DFT results

## Pb(111) on GaPO4(01−12) (berlinite structure)
r²SCAN+rVV10 results
equilibrium interface separation d_eq: 2.24 Å

## film of ErZn12 on 4H-SiC(000-1)
r²SCAN results
areal energy density of the interface: 1.89 J/m^2

## hexagonal Ti(0001) on top of monoclinic ScAl3N4(010) [wurtzite (11-20)]
r²SCAN+rVV10 results
remark: this method failed a lab check: work of separation
interfacial work of separation: 3.06 J/m^2

## tetragonal NbPd3(001)/orthorhombic Sr2Nb2O7(010) interface
r²SCAN+rVV10 with HSE06 band edges results
remark: this method failed a lab check: a barrier's change between two metals on one substrate
electron Schottky barrier: -0.07 eV
hole Schottky barrier: 4.12 eV

## Y on AlGaN2(0001)
r²SCAN with HSE06 band edges results
remark: this method failed its lab check
electron Schottky barrier: 1.02 eV
hole Schottky barrier: 3.16 eV

## Pd(111) on FeSi-type CoSi(001)
r²SCAN+rVV10 results
equilibrium interface separation d_eq: 1.86 Å

## film of Ag3Sb on AlGaAs2(001)
r²SCAN results
areal energy density of the interface: 0.65 J/m^2

## crystalline NbZrC2 on amorphous HfSiO4 with 4.5 O/nm² between them
r²SCAN with HSE06 band edges results
remark: a learned potential made the glass; doubtful
hole Schottky barrier: 4.651 eV

## film of Y2Au on Ge(100)
r²SCAN results
areal energy density of the interface: -1.36 J/m^2

## tetragonal TaO2(110) on top of tetragonal GeO2(100)
r²SCAN+rVV10 results
remark: this method failed a lab check: work of separation
interfacial work of separation: 1.55 J/m^2

## hexagonal NbN(10-10)/tetragonal PbTiO3(100) interface
r²SCAN+rVV10 with HSE06 band edges results
remark: this method failed a lab check: a barrier's change between two metals on one substrate
electron Schottky barrier: 0.39 eV
hole Schottky barrier: 2.46 eV

## I41/a SrWO4(001) on C2/m As2Te3(001)
r²SCAN+rVV10 with HSE06 band edges results
hole barrier from SrWO4 into As2Te3: -3.47 eV
electron barrier from As2Te3 into SrWO4: 1.82 eV